Computed values

Crystal	Symmetry	Method	Heat of formation [eV per atom]
SrAlGeH	P3m1	DFT (LDA)	-0.62